DFT results

When an F atom (bonded to Ta; F-Ta 1.88 Å; one of 3 alike) of intact adsorbed TaF5 on adsorbate-free Si(100) with buckled Si-Si dimers in a p(2×2) arrangement (θ = 0.85 nm⁻²) is calculated with PBEsol ΔSCF on r²SCAN+rVV10 geometries (remark: not checked against measurements; partly dissociated, with a bond stretched by over 18%; less sure, as electrons probably drifted into a level that the hole pulls down), the EB(F 1s) minus mean EB of the 5 F bonded to Ta in gaseous TaF5 is -2.55 eV. We ran r²SCAN+rVV10 on Sb_2 cluster on the clean RuO2(110) surface (lowest-lying isomer found, unreacted with the support) (remark: this method missed its lab check; the slab's magnetism may be an artefact; a cluster changed between flat and heaped in this method) and found that its island binding energy per atom with respect to well-separated adatoms (> 0 if bound) is 0.36 eV, its energy to remove one atom from the cluster as an isolated adatom is 0.73 eV and its average binding energy per atom of the supported cluster, free-atom reference (positive = bound) is 3.26 eV.